Computed values

Formula  Symmetry  Functional  Remark  Static dielectric constant ε0  experiment
MgBeO2 (magnesium beryllium oxide)  Cm  GGA-PBE  -  10  -
SnSi2O6  C2  GGA-PBE  -  6  -
hexagonal antiperovskite Ba3NSb  P6_3/mmc  r²SCAN  doubtful  35  -
Mg2TeSe  P-4m2  GGA-PBE  -  8  -
CaMgC4  Cm  GGA-PBE  -  14  -
K2NaN9  C2/m  GGA-PBEsol  -  5  -
GeSi2N4  Pm  GGA-PBE  -  9  -
InAlP2  P3m1  GGA-PBEsol  -  12  -
MgZn3O4 (magnesium zinc oxide)  Pm-3m  GGA-PBE  -  23  -
RbKGeF6  P3m1  GGA-PBE  -  9  -
SnPtS2Se2  Pm  PBE+D3(BJ)  doubtful  22  -
MgGa2SnN4  Pm  GGA-PBEsol  doubtful  11  -
Mg2ClBr3  P2/m  PBE+D3(BJ)  -  6  -
CsK3Na4Se4 (cesium potassium sodium selenide)  P-43m  r²SCAN  -  8  -
Ba2ZrTiO6  Fm-3m  DFT-LDA  -  77  -
tetragonal lead titanate  P4mm  GGA-PBE  -  33  static permittivity = 200 (tetragonal perovskite, 298 K)